DFT results

Within r²SCAN on HSE06 geometries, C incorporated on the Al sublattice neighboring Ga incorporated on the Al sublattice in alpha-Al₂O₃ (charge 0, spin 1/2, about C1 symmetry, nucleus: O with 4 Al at 1.84 to 1.97 Å, 2.56 Å from the atom with the most spin) (remark: this charge is never the stable one; in a test radical the isotropic part was over 25% off the all-electron value) is found to have an isotropic hyperfine interaction with the oxygen-17 nucleus of -9.00 MHz and an anisotropic part b of the ¹⁷O hyperfine interaction (A∥ = a_iso + 2b) of -3.21 MHz.

Within HSE06, Ir incorporated on the Zr sublattice in baddeleyite (ZrO₂) (charge +1, spin 1, about C1 symmetry, nucleus: O with 1 Ir at 1.98 Å and 3 Zr at 2.22 to 2.39 Å, 1.98 Å from the atom with the most spin) (remark: the ground state is unsure) is found to have an isotropic hyperfine interaction with the oxygen-17 nucleus of -6.90 MHz, an anisotropic part b of the ¹⁷O hyperfine interaction (A∥ = a_iso + 2b) of 6.53 MHz, a ¹⁷O NQCC of -4.10 MHz, an EFG asymmetry (Vxx − Vyy)/Vzz of 0.06, a N↑ − N↓ in the atom's Voronoi cell of 0.142 electrons and a s-orbital spin population in the atom's PAW sphere of 0.002 electrons.

N on O's site next to Si on Hf's site in HfO2 [Pca21] (charge 0, spin 1/2, on the O site with 3 Hf at a mean 2.10 Å, about C1 symmetry, nucleus: O with 1 Si at 1.97 Å and 3 Hf at 2.14 to 2.30 Å, 2.64 Å from the atom with the most spin) was studied in r²SCAN on HSE06 geometries (remark: this charge is never the stable one; the electron may be partly the host's own; in a test radical the isotropic part was over 25% off the all-electron value), where its isotropic hyperfine interaction with the oxygen-17 nucleus equals -9.55 MHz and its anisotropic part b of the ¹⁷O hyperfine interaction (A∥ = a_iso + 2b) equals -4.51 MHz.

Al on Zr's site next to Al on Zr's site in HfZrO4 [Pc] (polar orthorhombic phase, Hf and Zr in alternate (001) planes, charge -1, spin 1/2, about C1 symmetry, nucleus: O with 1 Al at 2.04 Å, 1 Zr at 2.04 Å, 1 Hf at 2.14 Å and 1 O at 2.24 Å, 2.24 Å from the atom with the most spin) was studied in DD-PBE0 on HSE06 geometries (remark: this charge is never the stable one), where its isotropic hyperfine interaction with the oxygen-17 nucleus equals -57.5 MHz, its anisotropic part b of the ¹⁷O hyperfine interaction (A∥ = a_iso + 2b) equals -36.8 MHz, its ¹⁷O NQCC equals -2.61 MHz and its N↑ − N↓ in the atom's Voronoi cell equals 0.221 electrons.

Fe incorporated on the Ga sublattice neighboring interstitial Li in monoclinic Ga₂O₃ (charge +1, spin 5/2, on the Ga site with 6 O at a mean 2.00 Å, about C1 symmetry, nucleus: O with 3 Ga at 1.87 to 2.08 Å and 1 Fe at 2.11 Å, 2.11 Å from the atom with the most spin) was studied in DD-PBE0 on HSE06 geometries, where its isotropic hyperfine interaction with the oxygen-17 nucleus equals -9.86 MHz, its anisotropic part b of the ¹⁷O hyperfine interaction (A∥ = a_iso + 2b) equals -2.80 MHz, its ¹⁷O NQCC equals -2.53 MHz and its N↑ − N↓ in the atom's Voronoi cell equals 0.077 electrons.